When gallium oxide (GaO) [P42/m] is calculated with DFT (r2SCAN), the shear modulus is 31 GPa and the elastic modulus is 83 GPa. We ran hybrid DFT (HSE06) on thallium strontium telluride (Tl2SrTe2) [P4/nmm] and found that its minimum direct CB1–CB2 splitting near the CBM (HSE06, up to 5 eV) is 1.13 eV and its average effective mass of the heavier carrier (HSE06) is 0.31 m_0. We ran DFT (r2SCAN) on platinum silicide (Pt6Si5) [P21/m] and found that its density ρ is 12.94 g/cm^3, its signed distance to the hull of all other phases (positive above) is -2 meV per atom, its cohesive energy per atom is 5.93 eV/atom and its total density of states (TDOS) at EF is 0.12 per eV per atom. As measured, it has a density of 13.373 g/cm³ (X-ray). When Ti5GeN4 [P63/mmc] is calculated with DFT (r2SCAN), the incompressibility is 237 GPa. We ran DFT (r2SCAN) on magnesium manganese titanium oxide (Mg2MnTi3O8) [R3m] and found that its site magnetic moment (max.) is 3.90 Bohr magnetons, its saturation magnetisation μ_0M_s is 0.23 T, its unsigned degree of spin polarisation at EF is 100 % and its energetic preference for ferromagnetism over the lowest-lying alternative ordering is -18 meV per magnetic atom. We ran phonons alone in r²SCAN, at 300 K on intermetallic RhBi3 [Pnma] and found that its r2SCAN electron mean free path at 300 K is 2.9 nm. We ran DFT (PBEsol) on Hg2Ni3TeO8 [P4332] (temperature: 300) (remark: without scattering by electrons or spins) and found that its largest eigenvalue of the κl tensor at 300 K (Peierls–Boltzmann equation, DFT-PBEsol) is 1.10 W/(m K), its orientation-averaged κph at 300 K with all elements monoisotopic, from PBEsol Boltzmann transport is 1.10 W/(m K), its a-axis lattice thermal conductivity at 300 K (BTE, PBEsol) is 1.10 W/(m K), its PBEsol phonon thermal conductivity in the b direction at 300 K from Boltzmann transport theory is 1.10 W/(m K) and its κ_lat,c (300 K, BTE, PBEsol) is 1.10 W/(m K). When Ca2TiTa2N5 [R3m] is calculated with DFT (r2SCAN), the polarization-dependent reflectance difference (555 nm) is 12 points. We ran r²SCANh on Ge2Nb4O11S [Pc] and found that its net spin moment is 0.00 μB per atom. When Tm4S3 [R-3m] is calculated with DFT (PBEsol), the shear modulus is 46 GPa and the elastic modulus is 119 GPa. We ran DFT (r2SCAN) on Cs2NaErF6 double perovskite and found that its density ρ is 5.22 g/cm^3 and its signed distance to the hull of all other phases (positive above) is -33 meV per atom. We ran r²SCAN+rVV10 on Pt5Hf4GeS20 [C2/m] and found that its formation energy from the elements is -0.96 eV/atom.